crystal & symmetry & system & functional & result \\
\hline
strontium rhodium iridium boride (SrRhIrB₂) & I-4m2, no. 119 & Ir-193 Moessbauer spectrometry & r2SCAN & isomer shift against Ir metal (Ir) 0.49 mm/s \\
barium cadmium tantalum oxide (Ba₃CdTa₂O₉) & P-3m1, no. 164 & - & r2SCAN & electron density of states mass 1.4 m_e; effective density of conduction states at 300 K 4e+19 per cm³; distance to the next conduction band 0.14 eV; hole mass 1.4 m_e; hole density of states mass 8.4 m_e; effective density of valence states at 300 K 6.1e+20 per cm³ \\